Calculated properties

Formula; Space group; Functional; Bulk modulus B0 [GPa]
Rb2Li2STe; P4mm; PET-OMat-S (machine-learned potential); 21
Cd2ZnS2Se; Cmc2_1, no. 36; Stillinger-Weber (force field); 66